{"compound": "MgHf4Zn5", "space_group": "P4/mmm", "system": "(110) surface, 4.6 Å film", "method": "HSE06", "density of states within about 0.2 eV of the Fermi energy [states/eV per atom]": 0.583}
{"compound": "Sn2GeS2Se4", "system": "Bi substituting for Sn in a sheet, 25% Bi", "method": "HSE06", "remark": "doubtful", "electron work function [eV]": 6.20}